Calculated properties

Formula; Space group; Method; Result; experiment
LiAlSeBr₂; C222; derived from G0W0 with the Bethe-Salpeter equation (from r²SCAN); theoretical absolute deviation of the optical gap from 5.2 eV 0.11 eV; -
CoAs; Pnma; DFT (r2SCAN); "crystal density 8.41 g/cm³; E_compound − E_competing phases 17 meV per atom; E_coh per atom 3.99 eV atom⁻¹; electronic DOS g(E_F) 0.35 per eV per atom"; density 8.22 g/cm³ (orthorhombic, 298 K)
MnFe₂Co; P4/mmm; DFT (r2SCAN); magnetic moment 0.0 μ_B/atom; -
CaBeS₂; I-42d; r²SCANh; cell volume per atom 19 Å^3/atom; -